First-principles data

[RPBE] single Pd atom adsorbed on Ta(110), no chemical reaction with the support (remark: the same calculation in r2SCAN+rVV10 missed its lab check): energy required to remove the adatom from the surface to vacuum as a free atom = 4.37 eV
[r²SCAN+rVV10] one Pt atom on the otherwise adsorbate-free, distorted (100) surface of cubic TaN, no chemical reaction with the support (remark: this method missed its lab check; the program warned about an electronic state; the slab's magnetism may be an artefact; a soft, vacancy-free slab, unlike the real crystal): energy required to remove the adatom from the surface to vacuum as a free atom = 5.03 eV
[HSE06+D3(BJ)//r²SCAN+rVV10] Ag/H/Si(100)-(2×1) (single Ag adatom, one H per dimer atom), no chemical reaction with the support (remark: the same calculation in r2SCAN+rVV10 missed its lab check): energy required to remove the adatom from the surface to vacuum as a free atom = 1.08 eV
[PBEsol] a single Cu adatom on Cu(100), unreacted with the surface (remark: the same calculation in r2SCAN+rVV10 missed its lab check): energy required to remove the adatom from the surface to vacuum as a free atom = 3.36 eV
[rev-vdW-DF2] isolated Sn adatom on single-layer WSe₂, no chemical reaction with the support (remark: the same calculation in r2SCAN+rVV10 missed its lab check; the program warned about an electronic state): energy required to remove the adatom from the surface to vacuum as a free atom = 0.98 eV
[r²SCAN+rVV10] a single Co adatom on bare monoclinic HfO2(-111), unreacted with the surface (remark: this method missed its lab check; rests on an intact structure that is metastable against reacting with the surface): energy required to remove the adatom from the surface to vacuum as a free atom = 2.08 eV
[r²SCAN+rVV10] single Pd adatom on hydroxylated α-Al2O3(0001), with 15.3 bridging OH per nm², no chemical reaction with the support (remark: this method missed its lab check): energy required to remove the adatom from the surface to vacuum as a free atom = 1.38 eV
[r²SCAN+rVV10] a single Cu adatom on W(110), with half a layer of O in threefold hollows (2×1), unreacted with the surface (remark: this method missed its lab check): energy required to remove the adatom from the surface to vacuum as a free atom = 3.19 eV
[RPBE] single Ta adatom on clean tetragonal W₂N(001) (β-Mo₂N structure), no chemical reaction with the support (remark: the same calculation in r2SCAN+rVV10 missed its lab check; rests on an intact structure that is metastable against reacting with the surface; the surface is metastable, as it has a lower form): energy required to remove the adatom from the surface to vacuum as a free atom = 5.79 eV
[HSE06+D3(BJ)//r²SCAN+rVV10] a single Mo adatom on Si0.5Ge0.5(100)-(2×1), with one H on each dimer atom, including any reaction with the surface (remark: the same calculation in r2SCAN+rVV10 missed its lab check; an atom lies within the surface; it reacts with the surface, and a lower structure may well be missing): energy required to remove the adatom from the surface to vacuum as a free atom = 2.32 eV
[rev-vdW-DF2] single Pt adatom on 4H-SiC(0001), with one H on each top Si atom, including reactions with the surface (remark: the same calculation in r2SCAN+rVV10 missed its lab check; it reacts with the surface, and a lower structure may well be missing; the program warned about an electronic state): energy required to remove the adatom from the surface to vacuum as a free atom = 4.20 eV
[PBEsol] lone Mo ad-atom directly on GaN(101̄0), with no layer in between, no chemical reaction with the support (remark: the same calculation in r2SCAN+rVV10 missed its lab check): energy required to remove the adatom from the surface to vacuum as a free atom = 3.34 eV
[PBEsol] a single Pt adatom on monolayer 1T-HfS2, including any reaction with the surface (remark: the same calculation in r2SCAN+rVV10 missed its lab check; it reacts with the surface, and a lower structure may well be missing; the program warned about an electronic state): energy required to remove the adatom from the surface to vacuum as a free atom = 5.35 eV
[rev-vdW-DF2] lone Cu ad-atom directly on AlN(101̄0), with no layer in between, no chemical reaction with the support (remark: the same calculation in r2SCAN+rVV10 missed its lab check): energy required to remove the adatom from the surface to vacuum as a free atom = 2.14 eV
[rev-vdW-DF2] single Ir adatom on β-Si3N4(10-10) with 4.5 NH2 and 4.5 NH per nm², no chemical reaction with the support (remark: the same calculation in r2SCAN+rVV10 missed its lab check; an atom lies within the surface; rests on an intact structure that is metastable against reacting with the surface): energy required to remove the adatom from the surface to vacuum as a free atom = 2.71 eV
[RPBE] a single Mn adatom on bare TiN(111), ending in Ti, unreacted with the surface (remark: the same calculation in r2SCAN+rVV10 missed its lab check; the program warned about an electronic state; the slab's magnetism may be an artefact): energy required to remove the adatom from the surface to vacuum as a free atom = 2.72 eV
[RPBE] single Rh atom adsorbed on Pt(111), no chemical reaction with the support (remark: the same calculation in r2SCAN+rVV10 missed its lab check): energy required to remove the adatom from the surface to vacuum as a free atom = 3.60 eV
[PBEsol] isolated W adatom on single-layer MoTe₂, no chemical reaction with the support (remark: the same calculation in r2SCAN+rVV10 missed its lab check; an atom lies within the surface; rests on an intact structure that is metastable against reacting with the surface): energy required to remove the adatom from the surface to vacuum as a free atom = 5.53 eV
[PBEsol] lone cobalt adatom on otherwise adsorbate-free β-Mo₂N(001), no chemical reaction with the support (remark: the same calculation in r2SCAN+rVV10 missed its lab check): energy required to remove the adatom from the surface to vacuum as a free atom = 4.71 eV
[RPBE] single Au atom adsorbed on Co(0001), no chemical reaction with the support (remark: the same calculation in r2SCAN+rVV10 missed its lab check): energy required to remove the adatom from the surface to vacuum as a free atom = 2.59 eV
[r²SCAN+rVV10] single Bi atom adsorbed on Ti(0001), no chemical reaction with the support (remark: this method missed its lab check; the slab's magnetism may be an artefact): energy required to remove the adatom from the surface to vacuum as a free atom = 4.09 eV
[r²SCAN+rVV10] single Ag adatom on monolayer h-BN, no chemical reaction with the support (remark: this method missed its lab check): energy required to remove the adatom from the surface to vacuum as a free atom = 0.29 eV
[rev-vdW-DF2] a single Rh adatom on α-cristobalite SiO2(101) with 4.9 Si-H per nm², including any reaction with the surface (remark: the same calculation in r2SCAN+rVV10 missed its lab check; it reacts with the surface, and a lower structure may well be missing): energy required to remove the adatom from the surface to vacuum as a free atom = 2.78 eV
[PBEsol] one Ti atom adsorbed on the (0001) face of Ru whose fcc hollows are saturated with H, including reactions with the surface (remark: the same calculation in r2SCAN+rVV10 missed its lab check; it reacts with the surface, and a lower structure may well be missing): energy required to remove the adatom from the surface to vacuum as a free atom = 5.74 eV